Calculated properties

We ran r2SCAN+rVV10 on the etch step *GaF + HF(g) → *GaF-F + H (on 1 O), where F is shared with Ga (HF splitting its H-F bond; once the site has reacted with 1 HF) on bare (010) surface of β-Ga2O3 (cell area 1.37 nm²) (remark: not checked against measurements; a surface atom is also pulled from its site; the surface is metastable, as it has a lower form) and found that its reaction energy (from the separated reactants to the product) is -1.18 eV.
When the reaction Al(hfac)I* → AlI* + hfac* on Al/Cu-terminated θ-CuAl2(101) (hfac: hexafluoroacetylacetonate) is calculated with rev-vdW-DF2 (remark: this method puts whole depositions too far uphill; the surface itself rearranges), the reaction energy (each species adsorbed separately) is 0.78 eV.